{"compound": "aluminum monotelluride", "space_group": "P6₃/mmc", "method": "r2SCAN+D3(BJ)-ATM", "computed band gap [eV]": 0.00}
{"compound": "Ta-Pd-Ir compound Ta₂Pd₅Ir₅", "space_group": "P2/m", "system": "1 + 1 superlattice", "method": "LAK", "computed band gap [eV]": 0.00}
{"compound": "CaCuSb (calcium copper antimonide)", "space_group": "F4̄3m", "method": "HSE06 hybrid DFT", "computed band gap [eV]": 0.30}
{"compound": "VW₂Si₃C₆", "space_group": "P3m1", "method": "r2SCAN meta-GGA", "volume [Å³ per atom]": 11.4}
{"compound": "ordered Sn₀.₅Ge₀.₅O₂", "space_group": "P4̄2₁m", "system": "2 + 2 superlattice", "method": "HSE06 hybrid DFT", "volume [Å³ per atom]": 10.6}
{"compound": "Cs₂BiSbTe₄", "space_group": "Pm", "system": "2 + 2 superlattice", "method": "r2SCAN meta-GGA", "volume [Å³ per atom]": 40.7}
{"compound": "Ba₆SnGeO₂", "space_group": "Pmma", "system": "2 + 2 superlattice", "method": "r2SCANh", "computed band gap [eV]": 0.16}
{"compound": "Cd3Hg3S4Se2", "space_group": "P1", "system": "1 + 1 superlattice", "method": "r2SCAN meta-GGA", "mean electron mass [electron masses]": 0.04}
{"compound": "Mn-Co-Rh-Zn compound Mn₂CoRhZn₄", "space_group": "P4/mmm", "system": "2 + 2 superlattice", "method": "HSEsol", "density of states within about 0.4 eV of the Fermi level [states/eV per atom]": 0.285, "spin polarisation near the Fermi level [%]": -30.55, "largest spin moment on one atom [μB]": 4.217}
{"compound": "Pd-Pt-Cu compound Pd₃Pt₃Cu₄", "space_group": "P2/c", "system": "2 + 2 superlattice", "method": "HSE06 hybrid DFT", "density of states within about 0.4 eV of the Fermi level [states/eV per atom]": 0.562}
{"compound": "Hf4AgHgN2", "space_group": "P-3m1", "system": "2 + 2 superlattice", "method": "HSE06 hybrid DFT", "computed band gap [eV]": 0.00}
{"compound": "CdPbZr6", "space_group": "P4/nmm", "system": "2 + 2 superlattice", "method": "PET-MAD-S 1.6 (machine-learned potential)", "energy of formation [eV per atom]": -0.16}